BiTe₂ (P3̄m1, No. 164) by DFT (r2SCAN) → V/N 33.9 Å3/atom
HgCs₂S₂ (C2/m, No. 12) by hybrid DFT (HSE06) → calculated smallest valence-to-conduction band separation at the same k-point 3.15 eV
CrB-type AlZr by DFT (r2SCAN) → spin polarization of the current (negative for minority spin) 0.0 %, lowest plasma frequency ω_p along any direction 3.34 eV, maximum plasma frequency over all directions 6.06 eV, ρλ 13.1 10⁻¹⁶ Ω m², resistivity–mean free path product along the most favorable axis 7.3 10⁻¹⁶ Ω m², ρλ figure of merit along the least favorable axis 22.2 10⁻¹⁶ Ω m²
RuNiLiGe (Pnma, No. 62) by DFT (r2SCAN) → magnetization M 0.00 μB/atom
WZnSr₂N₄ (I4̄, No. 82) by DFT (r2SCAN) → E_form -0.87 eV per atom
Sn₂LaKO₆ (Pmn2₁, No. 31) by DFT (r2SCAN) → electron DOS mass 0.39 m₀, lightest principal electron mass 0.34 m₀, effective electron mass m_n* in the direction of largest mass 0.43 m₀, vertical energy gap from the conduction band edge to the next band up 2.68 eV, hole DOS mass 5.49 m₀, lowest hole effective mass in any crystal direction 2.71 m₀
HgCu₃TeI₃ (C222₁, No. 20) by r2SCAN+rVV10 → E_form -0.16 eV per atom
Ni₃Cs₂S₄ (Fmmm, No. 69) by r2SCAN+rVV10 with independent particles and HSE06's gap → ion-clamped dielectric constant within the independent-particle approximation (IPA) 5.67, variation of the optical absorption onset with polarisation 0.66 eV, photovoltaic efficiency limit for an absorber thickness of 500 nm 5.6 %, linear absorption coefficient at a wavelength of 589 nm 0.00 per μm
CuYbAs (P6₃/mmc, No. 194) by DFT (r2SCAN) → bulk modulus 78 GPa
Ni₂LuCaP₂ (P6₃/mmc, No. 194) by DFT (r2SCAN) → E_form -1.17 eV per atom
YNiSi (P-6m2) by r2SCAN, for the best-conducting or the mean polarisation (remark: above a zero of ε1 at 2.93 eV that is too damped to count) → energy ħω_pl of the lowest plasma resonance (highest-conductivity or mean polarisation) 15.81 eV
ZnCu₂Cl₄ (I4̄2m, No. 121) by r2SCAN+rVV10, for one domain at 0 K → magnitude of d_33 along [001] 0.0 pC/N
Ru₂Y₃Si₃ (Cmcm, No. 63) by DFT (r2SCAN) → spin polarization of the current (negative for minority spin) 0.0 %, lowest plasma frequency ω_p along any direction 1.79 eV, maximum plasma frequency over all directions 2.89 eV, ρλ 32.5 10⁻¹⁶ Ω m², resistivity–mean free path product along the most favorable axis 21.2 10⁻¹⁶ Ω m², ρλ figure of merit along the least favorable axis 46.3 10⁻¹⁶ Ω m²
RbGeBr3 (R3m) by r2SCAN+rVV10 → crystallographic density D_x 3.93 g/cm^3, ΔE vs. competing phases 20 meV atom⁻¹, E_coh per atom 3.04 eV per atom
α-GeSe (Pnma, No. 62) by r2SCAN+D4, averaged at 300 K → direction-averaged hole mass 1.01 m₀
RhLiCs₂Br₆ (P3̄m1, No. 164) by r2SCAN+rVV10 → magnetization M 0.00 μB/atom
Pt₂LaSrSi₂ (Imm2, No. 44) by DFT (r2SCAN) → magnetization M 0.00 μB/atom
Sr2HgSn (Cmcm) by r2SCAN with spin-orbit coupling → signed inversion gap at the r2SCAN level (positive if normal, negative if inverted) -0.61 eV
Zr₂PCl₂ (P3̄m1, No. 164) by optB86b-vdW → calculated E_g 0.00 eV
Ba₂Si (Pnma, No. 62) by hybrid DFT (HSE06) → calculated E_g 0.32 eV
RbGeI₃ (R3c, No. 161) by a fit to the RPA's screening (on r2SCAN's bands) → inverse screening radius 1.05 Å⁻¹
SrAs (P6̄2m, No. 189) by r2SCAN+rVV10 → ε(0) 11.4
GdCo2B6 (Immm) by PBEsol, at 300 K with vibrations → PBEsol volume at 300 K including vibrational effects 8.80 Å3/atom
ReKO₃ (Pm3̄m, No. 221) by DFT (r2SCAN) → largest atomic magnetic moment 0.20 μ_B, magnetization 0.00 T, abs(P(E_F)) 0.0 %, energy of the lowest non-ferromagnetic order relative to the ferromagnetic state -1 meV per magnetic atom